Computed values

We ran HSE06 hybrid DFT on nitrogen incorporated in place of oxygen in the amorphous InGaZnO₄ network (O site with d(O–Ga) = 1.91 Å and d(O–In) = 2.14, 2.26, 2.33 Å in the defect-free cell) (remark: a learned potential made the glass; not checked against measurements, and a related check on crystals missed; a single hole may be bound too weakly; one site in one model) and found that its (+/0) level's depth below the conduction band minimum is 1.39 eV, its (0/-) level's depth below the conduction band minimum is 0.92 eV, its (+/0) level relative to the valence band maximum is 1.09 eV and its (0/-) level relative to the valence band maximum is 1.55 eV.